crystal & symmetry & system & functional & remark & result \\
\hline
C14 Laves phase Re₂Zr & - & - & r2SCAN & - & total solar absorptance of a smooth, flat surface 38 %; −Re(ε)/Im(ε) at a wavelength of 633 nm 0.13; reflectivity R(λ = 633 nm) 66 %; daylight transmittance at a film thickness of 10 nm 15 %; reflectance difference between polarizations at 633 nm 3 points; imaginary part of the interband dielectric function averaged over 800–2500 nm 44.1 \\
ReOBr₂ & #12 & - & optB86b-vdW & - & net spin moment 0.0 μ_B/atom \\
Pd₂SrSi₂ & #139 & - & PBE & - & heat of formation -0.7 eV/atom \\
AlGaN₂ & #31 & - & HSE06 & - & net spin moment 0.0 μ_B/atom \\
W₂BaLi₂O₈ & #147 & - & r2SCAN & - & static dielectric constant 6 \\
ZnBePd₂ & #123 & - & PBEsol & - & resistivity of a square wire of width 8 nm at room temperature 13.2 μΩ cm \\
Rh₂LaB₂ & #139 & - & phonons alone in PBEsol, at 300 K & - & electron mean free path λ (300 K) 9.2 nm \\
Ag₂BaGeS₄ & #121 & - & r2SCAN & - & static dielectric constant 11 \\
AgCsO₂ & #63 & - & r2SCAN+rVV10 & - & atomic volume 23 Å3/atom \\
Tl₄Sr & #139 & - & r2SCAN, for the best-conducting or the mean polarisation & - & E_pl of the lowest plasmon mode (best-conducting or average polarization) 9.96 eV \\
SrAcAlO4 & Cmcm & - & r2SCAN & without LO-TO splitting & highest phonon wavenumber at q = 0 (without LO–TO splitting) 714 cm-1 \\
Rb2W4O13 & P1 & - & r2SCAN, of the electrons alone, at long wavelengths & - & n 2.091; double refraction 0.043 \\
Sc4Se4S & P-1 & - & r2SCAN & - & width of the transparency window above the lowest plasmon 0.00 eV; spectral width of the hyperbolic region 0.00 eV; chroma in the L*a*b* color space 14; L* value 49; colour coordinate a* -2; yellowness (b*) -14 \\
orthorhombic perovskite TmLaO₃ & - & - & r2SCAN & - & density ρ 8.04 g/cm³; energy relative to the most stable decomposition products -5 meV/atom \\
V6Si5 & Ibam & wavelength: 633, thickness: 10 & r2SCAN, from the optical spectrum & - & free-carrier plasma energy 2.19 eV \\
Li₂S & #62 & - & time-dependent LDA & - & main EELS peak energy (TDDFT) 17.3 eV \\